First-principles data

LaLuO₃ (lanthanum lutetium oxide) (P2/c, monoclinic), superlattice period 2 + 2
functional: HSE06+BSE
refractive index at 589 nm including excitonic effects: 2.170

AlRbS₂ (Ama2, orthorhombic)
functional: HSE06+BSE
refractive index at 589 nm including excitonic effects: 1.987

AgCuY₂O₄ (P3̄m1, trigonal), superlattice period 2 + 2
functional: HSE06+BSE
refractive index at 589 nm including excitonic effects: 2.300

cubic BaZrO3 (Pm-3m)
functional: HSE06+BSE
refractive index at 589 nm including excitonic effects: 2.222

SnSiO₄ (Cmmm, orthorhombic)
functional: HSE06+BSE
refractive index at 589 nm including excitonic effects: 1.963

CaSrF₄ (P4/mmm, tetragonal), superlattice period 3 + 3
functional: HSE06+BSE
refractive index at 589 nm including excitonic effects: 1.572

4H-germanium carbide
functional: HSE06+BSE
refractive index at 589 nm including excitonic effects: 2.921

CdCaO₂ (P4/nmm, tetragonal), superlattice period 2 + 2
functional: G0W0+BSE
refractive index at 589 nm including excitonic effects: 2.289